{"formula": "gas-phase DEA reaction BH₃(CO) + e⁻ → BH₂(CO)⁻ + H", "xc": "CCSD(T)//ωB97X-D3(BJ)", "remark": "not checked against measurements", "thermochemical threshold energy at 0 K [eV]": 2.15}
{"formula": "the gas-phase dissociative ionization e⁻ + InCpMe2 → InCpMe⁺ + CH3 + 2 e⁻", "xc": "ωB97M-V//ωB97X-D3(BJ)", "remark": "not checked against measurements", "thermochemical threshold energy at 0 K [eV]": 8.32}
{"formula": "gas-phase DEA reaction SnCl₂(NH₂)₂ + e⁻ → SnCl(NH₂)₂⁻ + Cl", "xc": "ωB97M-V//ωB97X-D3(BJ)", "remark": "not checked against measurements", "thermochemical threshold energy at 0 K [eV]": 1.02}
{"formula": "gas-phase dissociative electron attachment e⁻ + SiMe3(tBu) → SiMe2(tBu)⁻ + CH3", "xc": "r²SCAN-D4//ωB97X-D3(BJ)", "remark": "not checked against measurements", "thermochemical threshold energy at 0 K [eV]": 2.79}
{"formula": "OH⁻ formation from gaseous SiF(OH)₃ by electron-induced ion-pair dissociation, leaving SiF(OH)₂⁺", "xc": "B2GP-PLYP-D3(BJ)//ωB97X-D3(BJ)", "remark": "not checked against measurements", "thermochemical threshold energy at 0 K [eV]": 11.50}
{"formula": "gas-phase ion-pair formation e⁻ + IrCp(C2H4) → IrCp⁻ + C2H4⁺ + e⁻", "xc": "r²SCAN-D4//ωB97X-D3(BJ)", "remark": "not checked against measurements", "thermochemical threshold energy at 0 K [eV]": 11.95}
{"formula": "electron-induced dipolar dissociation of gaseous NbOBr₂ into O⁻ and NbBr₂⁺", "xc": "B2GP-PLYP-D3(BJ)//ωB97X-D3(BJ)", "remark": "not checked against measurements", "thermochemical threshold energy at 0 K [eV]": 14.00}
{"formula": "electron-induced loss of a singly charged iodine cation from gas-phase AsH₂I leaving neutral AsH₂ and 2 free electrons", "xc": "ωB97M-V//ωB97X-D3(BJ)", "remark": "not checked against measurements", "thermochemical threshold energy at 0 K [eV]": 12.27}
{"formula": "gas-phase dissociative ionization e⁻ + GaH2(OiPr) → GaH2⁺ + OiPr + 2 e⁻", "xc": "r²SCAN-D4//ωB97X-D3(BJ)", "remark": "not checked against measurements", "thermochemical threshold energy at 0 K [eV]": 11.05}
{"formula": "gas-phase dipolar dissociation e⁻ + W(CO)₃ → W(CO)₂⁻ + CO⁺ + e⁻", "xc": "r²SCAN-D4//ωB97X-D3(BJ)", "remark": "not checked against measurements", "thermochemical threshold energy at 0 K [eV]": 15.24}
{"formula": "gas-phase ion-pair formation e⁻ + ZrMeF → ZrMe⁺ + F⁻ + e⁻", "xc": "CCSD(T)//ωB97X-D3(BJ)", "remark": "not checked against measurements; a ground state's spin is unsure", "thermochemical threshold energy at 0 K [eV]": 9.56}
{"formula": "the gas-phase dissociative ionization e⁻ + AlH2F → AlH2⁺ + F + 2 e⁻", "xc": "CCSD(T)//ωB97X-D3(BJ)", "remark": "not checked against measurements", "thermochemical threshold energy at 0 K [eV]": 13.94}